DFT results

Compound  Space group  Case  Theory  Remark  Result
GaAs  F-43m  Cu on Ga's site at the Ga core of the 90° Shockley partial, Burgers vector 1/6⟨112⟩, line along ⟨110⟩, glide plane (111), core structure: glide set, with the double-period reconstruction, one defect per 16.0 Å of line  r2SCAN  -  nearest-neighbour distance of Cu in the bulk, charge state -2 2.35 angstrom; Löwdin atomic charge on Cu in the bulk (q = -2) 0.74 e
CoSi  P213  interstitial C, another low site, C next to 3 Co and 3 Si, 1.77 Å from the nearest ideal Si site  RPBE on rescaled r2SCAN geometries  not checked against measurements  energy relative to the most stable r2SCAN site (C with 2 Si and 3 Co neighbors) excluding zero-point energy 0.03 eV